At the CCSD(T)//ωB97X-D3(BJ) level, the C2H4⁺ + InH3 + 2e⁻ fragmentation channel of gas-phase InH3(C2H4) under electron impact (remark: not checked against measurements) shows a reaction threshold energy from thermochemistry at 0 K of 10.79 eV.
According to ωB97M-V//ωB97X-D3(BJ), the gas-phase dissociative electron attachment e⁻ + PbH4 → PbH3 + H⁻ (remark: not checked against measurements) has a reaction threshold energy from thermochemistry at 0 K of 2.10 eV.